First-principles data

* monoclinic C6F8(111) surface in P21/c: r2SCAN+D4 surface energy 0.09 J/m2
* perovskite CaMoO3(010) surface: r2SCAN surface energy 1.33 J/m2
* AgAu7Al2 in I4/mmm, (110) surface: r2SCAN (remark: perhaps lowered by a distortion) surface energy 0.88 J/m2
* monoclinic Ag2CdSiSe3S(001) surface in Cm: r2SCAN (remark: may be polar) surface energy 0.96 J/m2
* orthorhombic Ag2PbGeS4(120) surface in Ama2: r2SCAN (remark: perhaps lowered by a distortion) surface energy 0.34 J/m2
* hexagonal TaAu2(20-21) surface in P6/mmm: r2SCAN surface energy 1.80 J/m2
* hexagonal beryllium aluminum silicate (Be3Al2Si6O18) in P6/mcc, (0001) surface: r2SCAN surface energy 1.68 J/m2
* tetragonal Fe2Ir(103) surface in I4/mmm: r2SCAN surface energy 2.49 J/m2